GGA-PBEsol gives tetragonal TeSe2 (P43212) (+2% biaxial strain parallel to (110)) an average electron effective mass of 0.25 m0. CHGNet 0.3.0 (machine-learned potential) predicts that cubic AgTaO3 ((001) biaxial strain, ε∥ = -3%, ε⊥ = 0) has a lowest zone-center optical phonon frequency (negative if imaginary) of -196.6 cm^-1. GGA-PBE gives orthorhombic Sr2HfTiO6 (Pmm2) an average electron effective mass of 1.30 m0. PBE0 gives HgI2-type ZnCl2 a theoretical energy band gap of 6.09 eV. DFT-LDA predicts that PbSn3O4 (Cm) (at 2 GPa) has a volume per atom of 16.2 Å³/atom. DFT-LDA gives AgAl3 (P-6m2) a volume per atom of 15.9 Å³/atom. DFT-LDA predicts that rhombohedral InGaSeTe (R3m) ((0001) biaxial strain, ε∥ = +3%, ε⊥ = 0) has a strain energy Es of 14.69 meV per atom and a ⟨σ∥⟩ (tension positive) of 2.609 GPa. GGA-PBEsol predicts that rhombohedral Fe2Co3Pd3 (R-3m) (constrained to the Fe2Co3Ni3 lattice) has an average nearest-neighbor distance of 2.306 Å and a mean distance between the palladium site and the 14 closest atoms of 2.565 Å.